Y$_{3}$IrO$_{6}$ [R-3, no. 148]; G0W0 with the Bethe-Salpeter equation (from r2SCAN); calculated optical bandgap at the G0W0/BSE level: 2.28 eV; lowest G₀W₀-BSE excitation energy at Q = 0: 2.28 eV; calculated excitonic binding energy entering the optical bandgap: 1.77 eV
Ba$_{2}$WO$_{3}$F$_{4}$ [Cc, no. 9]; G0W0 with the Bethe-Salpeter equation (from r2SCAN); calculated optical bandgap at the G0W0/BSE level: 4.54 eV; lowest G₀W₀-BSE excitation energy at Q = 0: 4.54 eV; calculated excitonic binding energy entering the optical bandgap: 1.76 eV